formula & symmetry & system & theory & remark & result \\
\hline
Al2GaP2As & I-4m2 & - & DD-PBE0 & - & calculated width of the largest electronic gap close to E_F 2.166 eV; calculated HOMO-LUMO gap 2.166 eV \\
MgCd4O5 & I4/m & (001) surface, 4.6 Å film & HSE12 & - & calculated lowest direct bandgap 2.749 eV \\
ZnRhIrTa & I-4m2 & - & r2SCAN & - & lattice parameter a 4.102 Å; lattice constant c 6.973 Å \\
Ta3Te2 & I4/mmm & sheet, 2-layer & LDA & - & average DOS within approximately ±0.2 eV of the Fermi level 0.472 states/eV per atom \\
ZnAuLaAs2 & P3m1 & (11-20)-oriented surface, 8.6 Å thick layer & r2SCAN & - & ionization potential 3.96 eV \\
Al3Sc5 & I4/mmm & (100)-oriented surface, 10.9 Å thick layer & r2SCAN & - & specific surface energy 1.31 J/m^2 \\
FeNb2 & I4/mcm & point defect Co_Fe, 1-in-8 replacement & MS-PBEl & - & average DOS within approximately ±0.4 eV of the Fermi level 1.065 states/eV per atom \\
ordered GaAs0.25P0.25Sb0.5 & P-1 & - & r2SCAN & - & average DOS within approximately ±0.4 eV of the Fermi level 0.398 states/eV per atom; mixing energy relative to Ga2PSb and Ga2AsSb in the C2/m structure 4.259 meV atom⁻¹ \\
gamma′-Co3Ti & - & - & optB88-vdW & - & average DOS within approximately ±0.4 eV of the Fermi level 1.375 states/eV per atom; DOS spin polarization near E_F -0.38 %; largest local magnetic moment (spin contribution) 0.006 Bohr magnetons \\
W6NbCN6 & P3m1 & - & PET-OMat-S (machine-learned potential) & - & C44 102.9 GPa; VRH Poisson's ratio 0.314 \\
MnGa2S2Se2 & P1 & - & r2SCAN & - & largest local magnetic moment (spin contribution) 4.364 Bohr magnetons \\
OsFrF6 & R-3 & (11-20)-oriented surface, 12.1 Å thick layer & r2SCAN & - & ⟨d_NN⟩ 2.047 Å; film thickness measured between the outermost atomic centers 10.88 Å; minimum nearest-neighbour distance 1.879 Å \\
RhCr8 & I4/mmm & point defect N_i^0, simulation box of 27 atoms & HSE06 & - & average DOS within approximately ±0.4 eV of the Fermi level 0.633 states/eV per atom \\
CrCo2 & Cmcm & - & PBEsol & - & average DOS within approximately ±0.2 eV of the Fermi level 1.117 states/eV per atom; polycrystalline shear modulus in the Voigt-Reuss-Hill approximation 157.0 GPa; polycrystalline Young's modulus (Hill) 399.8 GPa; VRH Poisson's ratio 0.273; longitudinal sound speed in the polycrystalline material 7.395 km/s; speed of sound (shear waves, polycrystal) 4.130 km/s \\
rock-salt NbC & Fm-3m & Si substituting for Nb, 1 in 16 & PBEsol & - & average DOS within approximately ±0.4 eV of the Fermi level 0.382 states/eV per atom \\
Sc2SrTe4 & P21/m & point defect Ag_Sr, 1-in-4 replacement & rev-vdW-DF2 & doubtful: it includes the strain energy of another functional's geometry & substitution energy 4.01 eV \\